Calculated properties

ThIr2Zn2 (I4/mmm)
functional: r2SCAN
magnetic moment per atom: 0.00 μ_B/atom

Ca7Mg5Te4O24 (R3)
functional: r2SCAN
piezoelectric coefficient e_33 along the direction of its maximum: 2.63 C m⁻²
piezoelectric charge coefficient d_33 along the direction of its maximum: 14.3 pC/N
highest longitudinal piezoelectric g constant: 27.6 mV m/N
largest shear piezoelectric strain constant: 13.4 pC/N
piezoelectric d coefficient for hydrostatic loading: 9.0 pC/N
maximum electromechanical coupling coefficient k_t²: 6.4 %

CaZnAsI (P-3m1)
functional: rev-vdW-DF2
magnetic moment per atom: 0.00 μ_B/atom

KCO2(NO3) (P1)
functional: r2SCAN
average volume per atom: 16.0 A^3/atom